Calculated properties

Q: What does HSE12 give for the (11-20) surface of Ru3Nb2Ti (P-3m1, trigonal) (6.6 Å film)?
A: The WF is 4.75 eV.

Q: What does DFT (PBEsol) give for the (100) surface of Nb2Co2In (P4/mbm) (14.0 Å film)?
A: The WF is 4.21 eV.